First-principles data

According to GGA-PBE, CdPbAs$_2$ [P-4m2] (P = 2 GPa) has a cell length a of 4.407 Å, a length of lattice vector c of 6.144 Å, a density of 6.531 g cm⁻³ and a mean nearest-neighbour distance of 2.660 Å.